First-principles data

We ran transition-state theory on r2SCAN+rVV10 on the reaction C6H11O* + H* → C6H12O at a full inhibitor layer of 3-hexyne (bound by hexyne + H* → C6H11*; 3.1 per nm²) on TiN(111), with a full layer of O in the places of the next N, and H on one O in three (1.62 nm² cell) (remark: this method missed its lab check on layers' densities and losses; the loss may only thin the layer) and found that its log10(r<sub>net</sub> / s⁻¹) per site at 150 °C, competing reactions neglected is -10.0, its log10(r<sub>net</sub> / s⁻¹) per site at 250 °C, competing reactions neglected is -4.4, its log10(r<sub>net</sub> / s⁻¹) per site at 350 °C, competing reactions neglected is -1.0 and its log10(r<sub>net</sub> / s⁻¹) per site at 450 °C, competing reactions neglected is 1.1. We ran transition-state theory on r2SCAN+rVV10 on tetrakis(dimethylamido)hafnium adsorbed on a full inhibitor layer of octylphosphonic acid (bound by OctPO3H2 → PC8H18O3* + ½ H2; 5.7 per nm²) on bare Ru(0001) surface (at a gas pressure of 10 Pa, in a 1.57 nm² simulation cell) (remark: not checked against measurements; with estimated vibrations) and found that its log10(θ) at adsorption-desorption equilibrium for the intact molecule, 250 °C, reactions ignored is -10.6. When tetrakis(dimethylamido)hafnium adsorbed on β-Si3N4(0001) with 6.0 Si-H and 6.0 NH per nm² (1.50 nm² cell) is calculated with transition-state theory on r2SCAN+rVV10 (remark: not checked against measurements), the common logarithm of k<sub>des</sub> in s⁻¹ for the molecularly adsorbed species leaving intact at 150 °C is 12.2. We ran transition-state theory on optB88-vdW//r2SCAN+rVV10 on HfCl4 adsorbed on a full inhibitor layer of butylsilane (bound by SiH3(nBu) → SiC4H11* + ½ H2; 4.7 per nm²), less one molecule per cell, on bare W(110) (1.48 nm² cell, gas at 10 Pa) (remark: not checked against measurements; the reference layer relaxed to a lower form; with estimated vibrations) and found that its log10(θ) at adsorption-desorption equilibrium for the intact molecule, 250 °C, reactions ignored is -5.2. We ran r2SCAN+rVV10 on the reaction Si(nPr)Cl3 → Si(nPr)Cl2* + Cl* (Si(nPr)Cl3 = trichloro(propyl)silane) on amorphous HfO<sub>2</sub> surface with an OH density of 6.7 nm⁻² (A = 1.19 nm² per cell) (remark: one patch of a glass that a learned potential made; other bonds change too) and found that its interatomic distance across the newly formed Si–O bond in the relaxed product is 1.62 Å and its interatomic distance across the newly formed Cl–Hf bond in the relaxed product is 2.65 Å. When (1,3-cyclohexadiene)(p-cymene)ruthenium adsorbed on bare Pt(111) surface (at a gas pressure of 10 Pa, in a 1.07 nm² simulation cell) is calculated with transition-state theory on r2SCAN+rVV10 (remark: crowded by its periodic images; its electronic state is in doubt; the adsorbed molecule has a nearly broken bond), the log10(θ) at adsorption-desorption equilibrium for the intact molecule, 250 °C, reactions ignored is 0.0. We ran r2SCAN+rVV10 on the reaction Ru(C5H5)(CO)2* + H2 → RuH(C5H5)(CO)2* + H* (with that H on an atom that held the fragment, and then RuC7H6O2 leaves to the gas) on amorphous WO3 with 4.1 OH per nm² (a model of tungsten's native oxide), carrying the product of O-H* + RuCpEt(CO)2 → O-Ru(C5H5)(CO)2* + C2H6 (A = 1.46 nm² per cell) (remark: one patch of a glass that a learned potential made; the precursor's own reaction is doubtful) and found that its partial charge of the reacting O atom at the transition state from Bader analysis is -0.97 e and its partial charge of the reacting Ru atom at the transition state from Bader analysis is 0.95 e. We ran transition-state theory on optB88-vdW//r2SCAN+rVV10 on the reaction Ru(EtCp)(NC4H4) → C11H12NRu* + H* (by C-H scission; Ru(EtCp)(NC4H4) = (ethylcyclopentadienyl)(pyrrolyl)ruthenium) at a full inhibitor layer of butanethiol (bound by BuSH → C4H9S* + ½ H2; 6.1 per nm²), less one molecule per cell, on bare Cu(111) (1.48 nm² cell, gas at 10 Pa) (remark: not checked against measurements; assumes that the H is carried off; with estimated vibrations) and found that its log10(r<sub>net</sub> / s⁻¹) per site at 150 °C, competing reactions neglected is -27.1, its log10(r<sub>net</sub> / s⁻¹) per site at 250 °C, competing reactions neglected is -22.0 and its log10(r<sub>net</sub> / s⁻¹) per site at 350 °C, competing reactions neglected is -18.5. When the reaction Ru(tmm)(CO)3 → Ru(tmm)(CO)2* + CO (Ru(tmm)(CO)3 = tricarbonyl(trimethylenemethane)ruthenium) at a full inhibitor layer of (3-aminopropyl)triethoxysilane (bound by APTES + H* → SiC7H18NO2* + C2H6O; 0.7 per nm²) on methylated amorphous SiO<sub>2</sub> with 2.8 × 10¹⁴ Si-CH<sub>3</sub>/cm² and 1.4 × 10¹⁴ OH/cm² (SiOCH model) (at a gas pressure of 10 Pa, in a 1.45 nm² simulation cell) is calculated with transition-state theory on rev-vdW-DF2//r2SCAN+rVV10 (remark: not checked against measurements; one patch of a glass that a learned potential made; the slab may have a lower form; with estimated vibrations), the log10[k(250 °C)/s⁻¹] for the adsorbed precursor state reacting is -5.5. We ran transition-state theory on rev-vdW-DF2//r2SCAN+rVV10 on H2 adsorbed on hydroxylated monoclinic ZrO2(-111), with 4.5 bridging OH per nm², carrying the product of Mo(C6H6)2 → Mo(C6H6)* + C6H6 (at a gas pressure of 10 Pa, in a 1.33 nm² simulation cell) (remark: not checked against measurements; the precursor's own reaction is doubtful) and found that its log10(θ) at adsorption-desorption equilibrium for the intact molecule, 250 °C, reactions ignored is -7.9. When the reaction C4H11OSi* → CH3* + C3H8OSi* at a full inhibitor layer of methoxytrimethylsilane (bound by SiMe3(OMe) → SiC4H11O* + ½ H2; 2.6 per nm²) on bare Mo(110) surface (A = 1.54 nm² per cell) is calculated with RPBE//r2SCAN+rVV10 (remark: r2SCAN+rVV10 missed its lab check on layers' densities and losses; other bonds change too; the products may lie far above their lowest places), the reaction energy excluding product desorption is 0.59 eV. We ran rev-vdW-DF2//r2SCAN+rVV10 on the reaction C7H5O2* + H* → PhCOOH at a full inhibitor layer of benzoic acid (bound by PhCOOH + OH* → C7H5O2* + H2O; 4.5 per nm²) on amorphous Al<sub>2</sub>O<sub>3</sub> surface with an OH density of 7.2 nm⁻² (A = 1.11 nm² per cell) (remark: r2SCAN+rVV10 missed its lab check on layers' densities and losses; one patch of a glass that a learned potential made; the slab has a lower form) and found that its reaction energy excluding product desorption is 1.02 eV, its reaction energy to the separated products is 1.37 eV and its reaction energy for desorption of the gaseous product is 0.34 eV. We ran transition-state theory on r2SCAN+rVV10 on the reaction Si-H* + MoCl5 → Si-Cl* + MoHCl4 on Si0.5Ge0.5(100)-(2×1), with one H on each dimer atom (1.22 nm² cell, gas at 10 Pa) (remark: this method missed its lab check on sticking probabilities; one random arrangement of the alloy; the saddle may be that of another motion; with estimated vibrations) and found that its log10(r<sub>net</sub> / s⁻¹) per site at 150 °C, competing reactions neglected is 1.5, its log10(r<sub>net</sub> / s⁻¹) per site at 250 °C, competing reactions neglected is 1.1, its log10(r<sub>net</sub> / s⁻¹) per site at 350 °C, competing reactions neglected is 0.9 and its log10(r<sub>net</sub> / s⁻¹) per site at 450 °C, competing reactions neglected is 0.8.